DFT-HSE06 run on missing As atom with added N near the Al2O3-on-Ga-terminated-GaAs(001) interface, d = 1.7 Å into GaAs, measured from interface 1 (Al2O3 on the upper, cation-terminated (001) face of GaAs) (remark: one site in one model; this method missed its lab check) finished: a_iso (69Ga, atom with the most spin, q = -1) = 3817.4 MHz
DFT-HSE06 run on O-vacancy–2H complex near the interface of a SiO2 overlayer on GaN(1-100), a-SiO2 side of interface 1, d = 0.7 Å (remark: one site in one model; the passivant doesn't stay bonded at the defect; this method missed its lab check) finished: a_iso (69Ga, atom with the most spin, q = +3) = 435.8 MHz
DFT-HSE06 run on arsenic vacancy near the interface of (110)-oriented GaAs with HfO2, 5.0 Å into the GaAs from interface 1, the upper (110) face of GaAs against HfO2, site bonded to 4 Ga (remark: one site in one model; the defect moves or rebonds away from this site; this method missed its lab check) finished: a_iso (69Ga, atom with the most spin, q = -2) = -104.5 MHz
DFT-HSE06 run on Ga on As's site near the interface of Al2O3 on cation-terminated In0.5Ga0.5As(001), 7.9 Å into the In0.5Ga0.5As from interface 2, the lower cation-terminated (001) face of In0.5Ga0.5As against Al2O3, at a site bonded to 2 Ga + 2 In (remark: one site in one model; this method missed its lab check) finished: a_iso (69Ga, atom with the most spin, q = -1) = -5.6 MHz
DFT-HSE06 run on H_i at the SiO2/Al0.25Ga0.75N interface for both polarities of Al0.25Ga0.75N, amorphous SiO2 on Al0.25Ga0.75N(0001) (metal polarity), interface 1, 1.5 Å into the SiO2, with 1 O bond(s) at charge +1 and 1 Ga bond(s) at charge -1 (remark: one site in one model; the H stays a proton, with its electrons on the stack's own atoms; this method missed its lab check) finished: a_iso (69Ga, atom with the most spin, q = 0) = 3865.4 MHz